Calculated properties

According to DFT (r2SCAN), Sr₂Pd₄In₃Ga (space group P-4m2, #115) has an interband part of Im ε(ω) at a photon energy of 3 eV of 5.1 and an interband part of Im ε(ω) at a photon energy of 5 eV of 4.6.
At the DFT (r2SCAN) level, V4MnGa (space group P4/mmm) shows an interband part of Im ε(ω) at a photon energy of 3 eV of 24 and an interband part of Im ε(ω) at a photon energy of 5 eV of 9.1.
According to DFT (r2SCAN), WRu₃Ga₂ (space group P4/mmm, #123) has an interband part of Im ε(ω) at a photon energy of 0.5 eV of 18, an interband part of Im ε(ω) at a photon energy of 0.75 eV of 18, an interband part of Im ε(ω) at a photon energy of 1 eV of 17, an interband part of Im ε(ω) at a photon energy of 1.25 eV of 22, an interband part of Im ε(ω) at a photon energy of 1.5 eV of 20 and an interband part of Im ε(ω) at a photon energy of 2 eV of 25.
At the DFT (r2SCAN) level, NiPtP (space group Pmn2₁, #31) shows an interband part of Im ε(ω) at a photon energy of 3 eV of 15 and an interband part of Im ε(ω) at a photon energy of 5 eV of 7.9.